DFT results

## Al (Fm-3m, cubic), randomly distributed Ta_Al substitutional defects, concentration of 2.9 per 100 host sites
DFT-PBEsol results
smallest nearest-neighbour separation between tantalum atoms: 2.78 Å
smallest separation between any tantalum atom and its nearest aluminum neighbour: 2.78 Å
smallest nearest-neighbour separation between aluminum atoms: 2.71 Å

## antiferrodistortive SrTiO₃, Au_Ti center, charge -2, spin 1/2, about C1 symmetry, nucleus: Ti with 6 O at 1.84 to 2.07 Å, 3.87 Å from the atom with the most spin
r²SCAN on HSE06 geometries results
remark: not checked against measurements; this charge is never the stable one; some of the distortion may be the host's own
nuclear quadrupole coupling constant CQ of ⁴⁷Ti: -26.9 MHz